crystal	symmetry	system	theory	remark	result
amorphous indium zinc oxide with an atomic In:Zn ratio of 1:5	-	O atom (bonded to 1 In and 4 Zn at 1.91 to 2.31 Å), defect-free, melt-quenched sample 2	r2SCAN meta-GGA	such values missed their lab check; a learned potential made the glass	¹⁷O NMR quadrupolar coupling parameter C_Q 2.52 MHz; quadrupolar asymmetry parameter ηQ 0.66
β-Si3N4(0001) with 6.0 OH and 6.0 NH per nm², carrying the product of Mo(CO)6 → Mo(CO)5* + CO	-	reaction Mo(CO)5* + H2 → Mo(CO)4(H2)* + CO, simulation cell cross-section 1.50 nm²	ωB97M-V//r2SCAN+rVV10	not checked against measurements; the slab has a lower form	energy change of reaction from isolated reactants to adsorbed products 0.49 eV; overall energy change of reaction from isolated reactants to isolated products 0.71 eV; energy required to desorb the gaseous product 0.22 eV
amorphous 2:2:1 indium-gallium-zinc oxide	-	In atom (bonded to 4 O at 2.05 to 2.20 Å), defect-free, melt-quenched sample 7	r2SCAN with semicore states	such values missed their lab check, which had only other elements; a learned potential made the glass	quadrupole coupling constant C_Q of ¹¹⁵In 324 MHz
methylated amorphous SiO2 (a model of SiOCH), with 2.8 Si-CH3 and 1.4 OH per nm²	-	reaction Mo(C6H6)2 → Mo(C6H6)* + C6H6, 1.45 nm² cell, gas at 10 Pa	transition-state theory on ωB97M-V//r2SCAN+rVV10	r2SCAN+rVV10 missed its lab check on sticking probabilities; a lower path may exist; an upper limit; from a constrained structure, not a true saddle; one patch of a glass that a learned potential made; the slab may have a lower form; with estimated vibrations	log k (base 10, k in s⁻¹) for the surface reaction from the adsorbed state at 250 °C -2.4
α-aluminum(III) oxide	-	antimony-for-aluminum substitution, overall spin moment 1 μB when the defect charge is -3, 0 μB when it is -4, metastable arrangement when it is -3	HSE06 + one-dimensional multiphonon theory	one charge is never the lowest (negative U); an unsure charge correction; the carrier changes its orbital on the way; the repulsion is overstated; depends on where the coupling is taken; such values missed their lab check badly, and real capture can be far faster	electron-capture cross section of the -3 charge state at 300 K, direct multiphonon process 2.7e-23 cm²; electron-capture cross section of the -3 charge state at 450 K, direct multiphonon process 2.3e-22 cm²; direct multiphonon rate coefficient for electron capture at T = 300 K into the defect with initial charge q = -3 5e-16 cm³/s; Ea of the electron capture cross section around 300 K, defect initially in charge state -3 0.15 eV
CH₃CHCH₂* decomposition to CH₂CHCH₂* + H* over Co/Si-terminated CoSi(100) with 15.4 atoms/nm² of predeposited silicon	-	cell cross-section 1.17 nm^2	harmonic transition-state theory on RPBE//rev-vdW-DF2	the surface itself rearranges; the barrier may be too high, as the path starts above the reactants' lowest state; the layer rearranges into a higher form than its reference, and a lower one may exist	log10 kf(200 °C) in s⁻¹ -1.4; log10 kf(300 °C) in s⁻¹ 1.2; log10 kf(400 °C) in s⁻¹ 3.1
Ir(CH2CHCH2)(CH2CCH2) adsorbed on Ir(211)	-	-	rev-vdW-DF2	this method missed its lab check	reaction energy of formation from solid iridium, gaseous CH₄ and gaseous H₂ 3.40 eV
amorphous indium gallium oxide with an atomic In:Ga ratio of 3:1	-	nearest metal to an H on metal at an O vacancy holding one H (charge +1)	r2SCAN meta-GGA	such values missed their lab check; a learned potential made the glass	mean absolute ⁷¹Ga quadrupolar coupling constant C_Q over 7 sites where that atom is Ga 15.1 MHz; absolute ⁷¹Ga C_Q (lowest of 7 sites where that metal is Ga) 7.8 MHz; absolute ⁷¹Ga C_Q (highest of 7 sites where that metal is Ga) 21.8 MHz; 1σ variability of the ⁷¹Ga QCC magnitude (C_Q) among 7 Ga sites 5.1 MHz
the gas-phase reaction HN(CH3)2 + Si(OCH3)(OSiH3)3 → Si(OH)(OSiH3)3 + N(CH3)3	-	second reactant: a molecular model of a methoxy group; surface modeled: silica	PBE0-D3(BJ)//ωB97X-D3(BJ)	not checked against measurements	activation enthalpy at 298 K relative to the separated reactants on the singlet surface 246.2 kJ mol⁻¹
bare Ru(0001)	-	band of the Ru-B stretch of B bonded to two Cl and three Ru (mixed with the skeletal bend at B bonded to two Cl and three Ru; one mode per cell) at the reacting site after the step BCl3 → BCl2* + Cl*, 1.0 nm² cell	rev-vdW-DF2	not checked against measurements; the product may have lower forms	IR band intensity per simulation cell (electric field along the surface normal) 1.7 km/mol
cubic RuAl (ruthenium monoaluminide)	Pm3̄m	vacancy-mediated aluminum self-diffusion, host-atom diffusion	optB86b-vdW on r2SCAN geometries	not checked against measurements; a structure wasn't relaxed in its final electronic state; activation energies built on it missed their lab check	3D migration barrier 2.97 eV
the gas-phase dissociative electron attachment e⁻ + YH2(OH) → YH2⁻ + OH	-	-	ωB97M-V//ωB97X-D3(BJ)	not checked against measurements	0 K thermochemical limit for the reaction 4.85 eV
gaseous Pd(allyl)F	-	name: (allyl)fluoropalladium	binary-encounter-Bethe (BEB) theory on Hartree-Fock orbitals with an ωB97M-V threshold	not checked against measurements; Hartree-Fock's electronic state may differ from DFT's	peak electron-impact total ionization cross section (TICS) 12.7 Å²; incident electron energy at maximum ionization cross section 89 eV
single gas-phase pair of neutral O and In atoms	-	lowest potential curve found, separated-atom asymptote set to zero	scalar-relativistic Hartree-Fock	not checked against measurements	V(r = 1.8 Å) -0.918 eV
Int2 (YCl₂(H₂O)-OY(OH)₂(H₂O) + H₃PO₄, Y–O cleavage, Y₂O₃ cluster model, aq.)	-	3 further explicit waters, etchant at 1 mol/L, a path on which the metal first binds the new group; at this point: with the bond whole and a new group other than water on the metal	ωB97M-V/SMD//B3LYP-D4	-	Wiberg index of the scissile Y–O bond to the leaving group 0.21; IAO charge on the central Y atom 1.23 e; IAO partial charge of the leaving oxygen atom -0.67 e
amorphous In-Ga-Zn oxide (In:Ga:Zn = 1:3:2)	-	O atom (neighbours Ga at 1.90 Å (which has 3 O), Ga at 1.91 Å (4 O), Ga at 1.97 Å (4 O); 2.18 Å from the defect) at an O vacancy (charge +1; the missing O was bonded to 3 Ga; nearest metals Ga at 1.9 Å, Ga at 1.9 Å, Ga at 2.1 Å, Ga at 3.5 Å and Ga at 3.6 Å)	LAK on r2SCAN geometries	a learned potential made the glass; this form is never the stable one in HSE06	integrated s spin density within the atom's PAW sphere 0.009 electrons; atomic p spin population (PAW sphere) 0.048 electrons
diamond cubic Si	Fd-3m	interstitial Cr, in the lowest form on its migration path	r2SCAN meta-GGA	this method missed its lab check	principal value of the isotropic elastic dipole tensor, P, for q = +1 and EF = E_VBM (positive = expansive) 4.6 eV
cubic Mo (molybdenum)	Im3̄m	[100] tensile test at a constant confining pressure of 8 GPa, other stresses relaxed, stress and strain measured from the hydrostatically compressed state	RPBE	-	true stress σ at a tensile strain of 1% 3.92 GPa; true stress σ at a tensile strain of 2.5% 9.42 GPa; true stress σ at a tensile strain of 5% 17.3 GPa; true stress σ at a tensile strain of 7.5% 23.6 GPa; true stress σ at a tensile strain of 10% 27.9 GPa; true stress σ at a tensile strain of 11.2% 29.1 GPa
amorphous 5:1:6 indium-gallium-zinc oxide	-	Zn atom (bonded to 5 O; 2.81 Å from the defect) at an O vacancy holding one H (charge -1; as H on metal; the missing O was bonded to 1 In and 3 Zn; nearest metals Zn at 1.6 Å, Zn at 1.8 Å, In at 2.0 Å, Zn at 2.2 Å and Zn at 3.1 Å)	HSE06 on r2SCAN geometries	such values missed their lab check; a learned potential made the glass; it may ionize in a larger cell; metals trap two of the electrons, and in HSE06 such forms are almost never as stable as charge +1	⁶⁷Zn C_Q 28.5 MHz
SiH2(NMe2)2 adsorbed on bare W(110)	-	not dissociated, surface concentration 0.88E14 cm-2	vdW-DF2	the same calculation in r2SCAN+rVV10 missed its lab check	binding energy to the surface (negative if bound) -2.07 eV
single Ru adatom on θ-TaN(0001), with a full layer of NH in the places of the next N	-	-	rev-vdW-DF2	the same calculation in r2SCAN+rVV10 missed its lab check on metal adatoms; the adatom is metastable, as it's lower once it enters or rearranges the surface; it has partly or wholly broken a bond of the surface; an idealized termination	Eb of the adatom relative to the free atom (negative = bound) -3.618 eV
bare AlN(10-10)	-	O atom (in ClMoO2; bonded to Mo, and to Al of the surface) of the adsorbed product of the step MoO2Cl2 → MoO2Cl* + Cl*, coverage 1.08 per nm²	r2SCAN ΔSCF on r2SCAN+rVV10 geometries	not checked against measurements; the product may have lower forms	O 1s CLS vs. Mo-bonded O in gas-phase MoO₂Cl₂ -2.71 eV; initial-state contribution to the oxygen 1s chemical shift from oxygen bonded to molybdenum in MoO₂Cl₂ vapour -1.56 eV; screening contribution to the O 1s binding energy shift with respect to O bound to Mo in gaseous MoO₂Cl₂ -1.15 eV
tetragonal lead(II) titanate	-	tungsten in an interstitial position	DD-RSH-CAM	this charge state isn't settled	nearest-neighbour W–O distance, charge state 0 2.05 Å
single gas-phase pair of neutral He and Ar atoms	-	lowest potential curve found, separated-atom asymptote set to zero	scalar-relativistic ωB97M-V	the same calculation in r2SCAN missed its lab check on noble gases' repulsion below 80 eV	V(r = 1.2 Å) 10.76 eV; V(r = 1.3 Å) 7.771 eV; V(r = 1.4 Å) 5.550 eV; V(r = 1.5 Å) 3.924 eV; V(r = 1.6 Å) 2.750 eV; V(r = 1.8 Å) 1.318 eV
clean GaN(11-20)	-	reaction Al(CH3)3(g) → Al(CH3)2* + CH3* (dissociative adsorption; Al(CH3)2 goes to the N atom and CH3 to the Ga atom) at two bonded surface atoms (bare Ga and bare N), 1.14 nm² cell	r2SCAN+rVV10	-	ZPE correction to the adsorption energy of the unreacted adsorbed state 0.09 eV
GaN in the flat-layer P6_3/mmc-type hexagonal structure (planarity imposed), 8.33% of cation sites occupied by Nd	-	stress-free, Ga₄₄Nd₄N₄₈ SQS supercell, one configuration	DFT (PBEsol)	not checked against measurements	total energy relative to the wurtzite structure 403.6 meV per formula unit
amorphous indium gallium oxide with an atomic In:Ga ratio of 1:1	-	Ga atom (bonded to 4 O; 3.97 Å from the defect) at an O vacancy holding two H (charge 0; as two H on metals; the missing O was bonded to 1 In and 2 Ga; nearest metals Ga at 1.9 Å, Ga at 2.0 Å, In at 2.2 Å, In at 3.2 Å and Ga at 3.2 Å)	HSE06 on r2SCAN geometries	such values missed their lab check; a learned potential made the glass; the sign means little, as η is near 1	⁷¹Ga quadrupole coupling constant (C_Q) 29.3 MHz
quartz-type germanium(IV) oxide	-	boron-for-germanium substitution	HSE06 hybrid DFT	the carriers may be the host's own; a charge may not be stable; not checked against measurements	maximum stable charge state 1 e
HfO2/SiO2 on Si0.75Ge0.25(001) strained to Si	-	Ge atom (bonded to 2 Si at 2.36 to 2.38 Å, 1 Ge at 2.44 Å and 1 Sb at 2.63 Å; bonded to the added Sb; 1.8 Å into the Si0.75Ge0.25 from the Si0.75Ge0.25/SiO2 interface at the channel's lower face) at a Si dangling bond (backed by two Ge and one O) with Sb in place of the Si (charge 0; at the Si0.75Ge0.25/SiO2 interface at the channel's lower face) in a stack	HSE06 ΔSCF	atoms' shifts narrowly missed their lab check; one small model of the interface; the alloy is an ordered stand-in	ΔBE(Ge 2p) vs. the interior average of defect-free Si₀.₇₅Ge₀.₂₅ -0.01 eV
monoclinic HfO2	P21/c	Mo on Hf's site, charge 0, spin 1, about C1 symmetry	PBEsol on HSE06 geometries	-	total hafnium spin population 0.07 electrons; total molybdenum spin population 1.52 electrons; total oxygen spin population 0.41 electrons
amorphous 1:1:4 indium-gallium-zinc oxide	-	O atom (bonded to 1 In, 1 Ga and 2 Zn; 2.77 Å from the defect) at interstitial H (charge -1; as H on metal; nearest metals Zn at 1.6 Å, Zn at 1.8 Å, In at 2.9 Å, Zn at 3.0 Å and In at 3.3 Å)	LAK on r2SCAN geometries	such values missed their lab check; a learned potential made the glass; usually not the lowest form at this charge	¹⁷O NMR quadrupolar coupling parameter C_Q -2.52 MHz
amorphous 3:1:2 indium-gallium-zinc oxide	-	O atom (neighbours In at 2.04 Å (which has 5 O), In at 2.07 Å (5 O), In at 2.08 Å (5 O)), defect-free, melt-quenched sample 3	HSE06 ΔSCF on r2SCAN geometries	not checked against measurements; a learned potential made the glass	O 1s core-level binding energy shift relative to the O average in the defect-free film -0.43 eV